Compound  Case  Method  Remark  Result
α-quartz SiO2  N_O–Ge_Si pair, 0 charge state, S = 1/2, symmetry close to C1  r²SCAN on HSE06 geometries  -  spin population summed over all Ge atoms 0.00 electrons; spin population summed over all N atoms 0.89 electrons; spin population summed over all O atoms 0.11 electrons; spin population summed over all Si atoms 0.01 electrons
low-density a-InGaZnO4 (ρ = 5.53 g/cm³)  Ga atom (neighbours O at 1.83, 1.85 and 1.87 Å; H at 1.60 Å; nearest metal Zn at 2.89 Å; 1.6 Å from the defect) at an O vacancy holding one H (charge +1; as H on metal; the missing O was bonded to 1 In and 2 Ga; nearest metals Ga at 1.7 Å, In at 2.2 Å, Ga at 2.5 Å, Zn at 3.0 Å and Ga at 3.5 Å)  r2SCAN  such values missed their lab check; a learned potential made the glass  gallium-71 quadrupolar coupling C_Q 13.5 MHz; electric-field-gradient (EFG) asymmetry η 0.74